Calculated properties

AgNi2Sn, slab model of the (100) surface, about 9 Å thick ({0001} on the underlying hexagonal axes), with Bi for the outermost Sn | GGA-PBEsol | work function 4.30 eV
Ag4Au5In2 (Pbam, no. 55), (100) surface plane, 10.5 Å film | HSE | work function 4.55 eV
YSc2Sb3 (I4/mmm) | DFT-LDA | density of states within about 0.2 eV of the Fermi energy 0.175 states/eV per atom
GeLaPd2Sb (P4/nmm, no. 129) | GGA-PBEsol | second-order elastic constant C33 165.8 GPa | second-order elastic constant C44 36.02 GPa | ν_VRH 0.357 | longitudinal sound speed in the polycrystalline material 4.316 km/s | speed of sound (shear waves, polycrystal) 2.035 km/s | Debye temperature (elastic) 249.2 K